We ran DD-r2SCAN on the $\mathrm{V_{O}}$–$\mathrm{Mg_{Si}}$ complex in alpha-quartz SiO$_2$ (ground-state configuration in each charge state) (remark: the supercell may bias an open shell's anisotropy; not checked against measurements) and found that its P$_{min}$ (q = -1, E$_F$ at VBM), lowest principal value of the elastic dipole tensor P$_{ij}$ (P > 0 for expansion) is -0.3 eV, its intermediate principal value of the force dipole tensor (elastic dipole, positive for dilation of the crystal) in the -1 charge state, E$_F$ at the valence band top is 3.1 eV and its most positive principal value of the elastic dipole tensor for charge state -1, Fermi level pinned at the VBM (positive for an expansive defect) is 8.5 eV.
When benzotriazole adsorbed on Ru(0001), with a full layer of H in fcc hollows (coverage 0.99 per nm², intact) is calculated with rev-vdW-DF2 (remark: not checked against measurements), the adsorption energy (negative if bound) is -0.65 eV.
When an N vacancy close to the interface between SiO$_2$ and the underlying Si$_3$N$_4$ (site in the amorphous Si$_3$N$_4$ film, 3.1 Å off interface 1, CN = 3 (Si)) is calculated with HSE06 (remark: one site in one model; a nearby site is lower; a lower state of another sort isn't counted; this method missed its lab check), the Hubbard U of the defect level, U_eff, with q = -1 as the middle charge state is 1.40 eV.
When the aqueous cleavage of the In-N bond of InCl2(H2O)-NH2 (a cluster model of InN) by H3PO4 (3 further explicit waters, etchant at 1 mol/L, a path on which the metal first binds the new group) is calculated with ωB97M-V/C-PCM//B3LYP-D4 (remark: this method missed its lab check; the metal has fewer neighbors than in many solids, so may react far more easily than its film; the metal may hold too few waters; ωB97M-V's barriers on metals are below measured ones), the overall free-energy barrier ΔG‡ (25 °C, largest climb from the reactants or any earlier minimum) is 69.2 kJ/mol and the log10 of the pseudo-first-order Eyring rate constant per bond in s⁻¹ at 25 °C and 1 mol/L etchant is 0.7.
We ran HSE06 on C-site Si near the boundary between SiO$_2$ and polar-face 4H-SiC (3.0 Å into 4H-SiC from interface 2 (C face, (000$\bar{1}$), 4H-SiC/SiO$_2$), site bonded to 4 Si) (remark: one site in one model; this method missed its lab check) and found that its +1/0 trap level above the valence band edge of 4H-SiC is 0.33 eV, its +1/0 charge-transition level with respect to the 4H-SiC CBM, positive below it is 2.81 eV, its thermodynamic transition level ε(+1/0) relative to the valence band maximum of amorphous SiO$_2$ is 2.72 eV and its energy from the +1/0 transition level up to the amorphous SiO$_2$ CBM is 4.75 eV.
We ran r2SCAN+rVV10 on ferroelectric t-BaTiO$_3$(001) (P4mm) between (001)-oriented platinum plates with no voltage across them (monodomain ferroelectric of 17 cation planes with TiO$_2$ terminations, biaxially strained by -3%, fcc platinum epitaxially strained to it, atomically sharp interfaces) (remark: not checked against measurements; a band edge is near the Fermi level in r2SCAN+rVV10, so carriers may spill into the film) and found that its zero-field P$_⊥$ of the film-center structure is 48.7 μC cm⁻² and its dielectric displacement at the film centre is 47.9 μC cm⁻².
We ran non-spin-polarized r2SCAN+rVV10//rev-vdW-DF2 in VASP on the dissociation of adsorbed SiH$_2$F$_2$ into adsorbed SiH$_2$F and F on Mo(110) (remark: the same calculation in rev-vdW-DF2 missed its lab check; these minima needn't be the lowest) and found that its forward reaction barrier relative to the local minimum directly before the TS is 0.544 eV and its intrinsic reverse barrier from the local minimum adjoining the transition state on the product side is 0.538 eV.
When a Pca2_1 HfO$_2$ (101) slab in vacuum (8 cation layers) (polar axis along c, 4 H$_2$O adsorbed on each surface and 1 H⁺ transferred from the positive to the negative surface per 36 Å² cell) is calculated with r2SCAN+rVV10 (remark: not checked against measurements), the eff. coordination no., cation layer 1 from the positive-polarization side is 6.2, the eff. coordination no., cation layer 2 from the positive-polarization side is 7.2, the eff. coordination no., cation layer 3 from the positive-polarization side is 6.8, the eff. coordination no., cation layer 4 from the positive-polarization side is 6.8, the eff. coordination no., cation layer 5 from the positive-polarization side is 6.8 and the eff. coordination no., cation layer 6 from the positive-polarization side is 6.8.
We ran r2SCAN+rVV10 on Pca2_1 ZrO$_2$:Sn with 3.12% Sn on the cation sublattice and 3.12% uncompensated O vacancies on the O sublattice (σ = 0, Zr$_{31}$SnO$_{62}$ SQS (one configuration), homogeneous P reversal through P4_2/nmc) (remark: not checked against measurements; the reversed state isn't stable) and found that its kinetic barrier to reach the tetragonal polymorph is 25.7 meV per formula unit.
We ran PW6B95-D3(BJ)//ωB97X-D3(BJ) on the gas-phase formation of Nb(NH$_2$NH)I$_4$ and HI from NbI$_5$ and N$_2$H$_4$ by protonolysis (remark: the same calculation in ωB97M-V missed its lab check on activation energies) and found that its enthalpy change at 298 K from the separated reactants to the singlet activated complex of step 1 of 2 is -52.1 kJ/mol.
When Cu on Nb's site in NbSi2 [P6222] is calculated with r2SCAN + defect scattering theory (remark: not checked against measurements), the average residual resistivity per at.% over crystal directions, dilute limit is 84.9 μΩ cm per at.%, the residual resistivity increase per at.% of defects along [100], dilute limit is 106 μΩ cm per at.% and the out-of-plane (c-axis) residual resistivity per at.%, dilute limit is 43.6 μΩ cm per at.%.
We ran r2SCAN with half a core hole on an O atom (of a hydroxyl; neighbours Zn at 1.94 Å (which has 4 O), In at 2.15 Å (5 O), In at 2.30 Å (5 O); H at 1.016 Å; 1.02 Å from the defect) at interstitial H (charge +1; as a hydroxyl; nearest metals In at 2.5 Å, Ga at 2.5 Å, Zn at 2.5 Å, In at 2.5 Å and In at 3.0 Å) in a-InGaZnO$_4$ (1 eV line broadening, absolute energy scale set by the measured peak of ZnO) (remark: not checked against measurements; a learned potential made the glass) and found that its oxygen K-edge photoabsorption cross section at peak 1 of 3 is 0.90 Mb, its σ$_{peak}$ (O K-edge, 2nd of 3 peaks) is 1.07 Mb and its photoabsorption cross-section σ at the 3rd of 3 O K-edge peaks is 1.11 Mb.
When an O atom (neighbours In at 2.08 Å (which has 5 O), In at 2.11 Å (5 O), In at 2.27 Å (6 O), In at 2.27 Å (5 O)) in amorphous In-Zn oxide (In:Zn = 5:1) (defect-free, quenched sample 2) is calculated with r²SCAN (remark: not checked against measurements; a learned potential made the glass), the O 1s binding energy shift without final-state effects, relative to the O average in the defect-free film is 0.44 eV.
We ran PBEsol ΔSCF on HSE06 geometries on an N atom (bonded to 4 Ga at 1.95 to 1.96 Å; 6.1 Å into the GaN from the interface at the N face (000-1) of GaN) in a stack of GaN(0001)–Al$_2$SiO$_5$ interface structure (remark: atoms' shifts narrowly missed their lab check; one small model of the interface) and found that its N 1s CLS vs. mean BE inside GaN is 0.00 eV, its initial-state shift ΔE$_B$ of the N 1s level relative to its mean in the interior of the GaN is 0.00 eV and its core-hole screening contribution to the N 1s shift with respect to the average line in the interior of the GaN is 0.00 eV.
When the 180° domain wall on the (10$\bar{1}$0) plane in wurtzite Al$_{0.833}$Y$_{0.167}$N (inversion boundary IDB* with zigzag structure, one sample of random alloy disorder on 216 sites) is calculated with r2SCAN+rVV10, the ⟨d(Al)⟩ in the domain interior is 1.912 Å, the ⟨d(Y)⟩ in the domain interior is 2.251 Å, the mean bond distance around Al atoms at the domain wall is 1.905 Å and the mean bond distance around Y atoms at the domain wall is 2.254 Å.
When gaseous IF (name: iodine monofluoride) is calculated with ωB97M-V//ωB97X-D3(BJ) (remark: not checked against measurements), the vertical IE is 10.43 eV, the adiabatic ionization energy is 10.39 eV, the vertical electron affinity (VEA) is 1.19 eV, the adiabatic electron affinity is 2.14 eV and the E(neutral) − E(anion) at the anion's equilibrium geometry is 3.24 eV.